Computed values

Calculations on Al-substituting Ni at the [001] symmetric tilt Σ5 (310) grain boundary in CsCl-type NiAl (antisite atoms at a planar density of 1 per 0.78 nm²) with DFT-PBEsol (remark: not checked against measurements) yield a segregation energy at the most stable site, relative to a substitutional site in bulk NiAl (negative = favorable segregation) of -0.60 eV.